Computed values

compound & theory & remark & result \\
\hline
In0.4375Al0.5625P/Ge on Ge(110) & HSE06+SOC & - & hole barrier from the first layer into the second -1.38 eV; calculated first layer's gap 2.20 eV; calculated second layer's gap 0.716 eV \\
PbTiO3/KTa0.5Sb0.5O3 on Sr0.5Pb0.5Hf0.5Ti0.5O3(001) & a dielectric-dependent hybrid+SOC & - & hole barrier from the first layer into the second 1.53 eV; calculated first layer's gap 2.34 eV; calculated second layer's gap 4.82 eV \\
Ge/GaP$_{0.5}$As$_{0.5}$ heterojunction on GaAs(110) & HSE06+SOC & - & hole barrier from the first layer into the second 0.745 eV; calculated first layer's gap 0.711 eV; calculated second layer's gap 1.64 eV \\
InAs/AlSb$_{0.625}$As$_{0.375}$ heterojunction on In$_{0.75}$Al$_{0.25}$As(001) & HSE06+SOC & - & hole barrier from the first layer into the second 0.0273 eV; calculated first layer's gap 0.316 eV \\
In0.625Ga0.375As0.6875P0.3125/In0.3125Al0.6875As0.875P0.125 on InP(001) & HSE06+SOC & - & hole barrier from the first layer into the second 0.210 eV; calculated first layer's gap 0.810 eV \\
LaLuO$_{3}$/LaInO$_{3}$ heterojunction on LaInO$_{3}$(001) & a dielectric-dependent hybrid+SOC & - & hole barrier from the first layer into the second 0.187 eV; calculated first layer's gap 6.61 eV; calculated second layer's gap 4.78 eV \\
β-Ga$_{1.75}$In$_{0.25}$O$_{3}$/β-AlGaO$_{3}$ heterojunction on β-Ga$_{2}$O$_{3}$(001) & a dielectric-dependent hybrid+SOC & this method failed a lab check: barrier for holes & hole barrier from the first layer into the second 0.116 eV \\
Ge/MgSe$_{0.5}$S$_{0.5}$ heterojunction on GaAs(110) & HSE06+SOC & - & hole barrier from the first layer into the second 2.68 eV; calculated first layer's gap 0.711 eV; calculated second layer's gap 3.84 eV \\
LaInO3/PbSnO3 on PbSnO3(001) & a dielectric-dependent hybrid+SOC & - & hole barrier from the first layer into the second -0.495 eV; calculated first layer's gap 4.86 eV; calculated second layer's gap 3.00 eV \\
Ga$_{0.875}$In$_{0.125}$N/GaN heterojunction on Al$_{0.375}$Ga$_{0.625}$N(10−10) & HSE06+SOC & this method failed a lab check: barrier for holes & hole barrier from the first layer into the second 0.136 eV \\
SrTiO$_{3}$/NaSbO$_{3}$ heterojunction on NdGaO$_{3}$(001) & a dielectric-dependent hybrid+SOC & - & hole barrier from the first layer into the second 1.16 eV; calculated first layer's gap 3.52 eV; calculated second layer's gap 3.60 eV \\
Na$_{0.5}$K$_{0.5}$SbO$_{3}$/AgTaO$_{3}$ heterojunction on KTaO$_{3}$(001) & a dielectric-dependent hybrid+SOC & - & hole barrier from the first layer into the second -0.901 eV; calculated first layer's gap 1.95 eV; calculated second layer's gap 3.23 eV \\